First-principles data

Compound  Symmetry  Case  Method  Remark  Result
Ag8In2Sn(1 0 0) surface  C2/m, No. 12  film 14.3 angstroms in thickness  LDA  doubtful  density of states within about 0.2 eV of the Fermi energy 0.345 states/eV per atom
RuCo3(11-20) surface  P-6m2, No. 187  film 7.7 angstroms in thickness  optPBE-vdW  -  density of states within about 0.2 eV of the Fermi energy 1.299 states/eV per atom; DOS spin polarization near EF -28.59 %; maximum local spin moment 1.825 μ_B
TiMo8(0 1 0) surface  C2/m, No. 12  film 4.4 angstroms in thickness  PBEsol  -  density of states within about 0.2 eV of the Fermi energy 1.081 states/eV per atom
Pt8Ag  P-31m  (0001) surface, 13.6 Å film  rMS-RPBEl  doubtful  density of states within about 0.2 eV of the Fermi energy 1.565 states/eV per atom